We ran HSE06 on GaIn2BP4 (Amm2, no. 38) and found that its formation enthalpy is -0.1 eV per atom.
We ran MACE-MPA-0 (machine-learned potential) on Nb2TaVC4 (R-3m, no. 166) and found that its compression modulus is 325 GPa.
We ran HSEsol on Sr2Pd3In (R-3m, no. 166) (remark: without LO-TO splitting) and found that its highest Γ-point phonon frequency is 210 cm-1.
When Sc5InGaN7 (R3m, no. 160) is calculated with PBEsol, the hole effective mass mh* harmonically averaged over directions is 0.593 m_e, the Voigt–Reuss–Hill shear modulus is 124.0 GPa, the Young's modulus (Voigt–Reuss–Hill average) is 310.8 GPa, the second-order elastic constant C11 is 408.4 GPa and the second-order elastic constant C12 is 125.7 GPa.
We ran LDA on ZrNbW2Ge2 (P4mm) and found that its average DOS within approximately ±0.2 eV of the Fermi level is 0.600 states/eV per atom.
We ran GW (G0W0 from r2SCAN) on RbAuC2 (P42/mmc) and found that its calculated band gap is 3.6 eV.
When LaMoN3 (Pmc21, no. 26) is calculated with HSE06, the calculated Eg^dir is 2.591 eV.
We ran PBEsol on Cr2Ta2C3 (C2/m, no. 12) (under biaxial strain of +3% in the (010) plane, other dimensions fixed) (remark: without LO-TO splitting) and found that its highest Γ-point phonon frequency is 696 cm-1.
When Y3LuAg2O4 (Amm2, no. 38) is calculated with PBEsol, the longitudinal wave speed cL in a polycrystal is 4.421 km s⁻¹, the transverse sound velocity vt of the polycrystalline aggregate is 2.308 km s⁻¹ and the Debye characteristic temperature from elastic data is 296.7 K.
We ran PBEsol on MnP-type platinum silicide (+1.5% (100) biaxial strain) and found that its average DOS within approximately ±0.2 eV of the Fermi level is 0.243 states/eV per atom, its elastic strain energy is 6.578 meV/atom and its mean in-plane stress σ∥ (positive = tensile) is 4.499 GPa.
When NaNCO (R3m, no. 160) is calculated with HSE06, the cell parameter a is 3.646 Å, the c-axis length is 15.10 Å, the D_calc is 1.863 g/cm³ and the mean nearest-neighbour distance is 1.510 Å. As measured, NaNCO (R3m) has a = 3.576, c = 15.1 Å and a density of 1.937 g/cm³ (F5_1 type).
We ran HSE06 on Ta3Nb3C4 (Amm2, no. 38) and found that its calculated band gap is 0.0 eV.
When sodalite-type tetracalcium trialuminate is calculated with rigid-ion Morse (force field) (remark: without LO-TO splitting), the highest Γ-point phonon frequency is 841 cm-1.
When InAl3P3Sb (P3m1, no. 156) (in the unit cell of InAl3P3As) is calculated with MACE-MPA-0 (machine-learned potential), the lowest optical-branch frequency at the BZ center (negative for an imaginary mode) is 44.02 cm-1.
When In5AlN6 (P-4m2) is calculated with PBEsol, the lowest optical-branch frequency at the BZ center (negative for an imaginary mode) is 71.23 cm-1, the average lattice thermal conductivity at 300 K is 61.00 W/m-K, the 300 K lattice thermal conductivity (LTC) transverse to the c axis is 69.81 W/m-K and the κl,avg (300 K, no isotope scattering) is 61.45 W/m-K.
We ran rVV10 on ZrTiSe4 (P2/m, no. 10) (remark: without LO-TO splitting) and found that its highest Γ-point phonon frequency is 264 cm-1.